Crystal & Space group & Case & Method & Remark & Result & measured \\
\hline
Sc-Ta-Co-Bi compound ScTaCo₂Bi₂ & Pmn2₁ & (100) facet, 8.6 Å film & HSE06 & - & calculated E_g (direct) 0.692 eV & - \\
In₃Ga₂P₂Sb₃ & R3m & (112̄0) facet, 4.3 Å film & HSE06 & - & calculated E_g (direct) 2.110 eV & - \\
radium thallium tantalum oxide Ra₂TlTaO₆ & Fm3̄m & (110) facet, 6.0 Å film & HSE12s & - & calculated E_g (direct) 2.034 eV & - \\
SiAsS & P-1 & sheet, 4 layers & HSE03 & doubtful: the cell may not be fully relaxed & calculated E_g (direct) 2.453 eV & - \\
CsCdAs & P4/nmm & - & HISS & - & calculated E_g (direct) 1.104 eV; hole eff. mass (directional harmonic avg.) 0.449 mₑ & - \\
Sr₃SSe₂ & Immm & - & HSE06 & - & calculated E_g (direct) 3.639 eV & - \\
Ag₂CdGeS₄ & I4̄2m & - & HSE06 & - & calculated E_g (direct) 1.663 eV & Ag2CdGeS4 (orthorhombic, Pna2_1, Pna21): band gap 2.32 eV \\
MgZnSSe & R3m & (11-20) surface, 4.0 Å film & HSE06@PBE & - & calculated E_g (direct) 3.997 eV & - \\